DFT results

Q: What does rev-vdW-DF2 with HSE06 band edges give for In(Ge) in cristobalite-like germanium diselenide in I-42d (μi = μi(pure element) for every species) (remark: not checked against measurements)?
A: The formation energy for EF in the middle of the band gap is -0.21 eV and the favored charge state for the Fermi level at the gap center is -1 e.

Task: estimate the hybrid DFT (HSE06) result for Zn(i) in wurtzite aluminum nitride in P6_3mc (μi = μi(pure element) for every species) (remark: a lower state may be missing; not checked against measurements).
Answer: formation energy for EF in the middle of the band gap 6.23 eV, favored charge state for the Fermi level at the gap center 2 e, defect formation energy at the valence band maximum (q = +2) 0.64 eV, defect formation energy at the valence band maximum (q = 0) 8.60 eV and defect formation energy at the valence band maximum (q = -1) 14.20 eV